Formula; Space group; System; Theory; Remark; Conduction-band effective mass [m_0]
ordered GeS₀.₅Se₀.₅; No. 11; -; r2SCAN+rVV10; -; 0.28
Ga4N3Cl3; Cm; -; LDA; -; 0.28
Pb2HfTiO6; R3m; -; GGA-PBE; -; 1.38
ordered AlTe₀.₅Se₀.₅; No. 160; ultrathin sheet, 1L; r2SCAN+rVV10; doubtful; 0.49
In₂Ga₂AlAs₃P₂; No. 8; -; PBE+D3; -; 0.05
TiBr4; C2/c; -; PBE+D3(BJ); -; 3.57
Cd₂GeSiO₆; No. 146; -; LDA; -; 0.23
Mo4Se3STe4; -; sheet; GGA-PBEsol; -; 2.35
Cd₃SSeTe; No. 44; -; GGA-PBE; -; 0.06
SnPt₂S₂Se₄; No. 5; ultrathin sheet, 1L; rev-vdW-DF2; doubtful; 0.77
Mg₉Zn₂CdO₁₂; No. 12; -; vdW-DF; -; 0.35
HfPt₂S₆; No. 12; ultrathin sheet, 1L; GGA-PBE; -; 0.82